Task: estimate the N12 result for tetragonal intermetallic FeRh3Al2 (#123) (remark: doubtful: it includes the strain energy of another functional's geometry).
Answer: energy of formation -0.71 eV/atom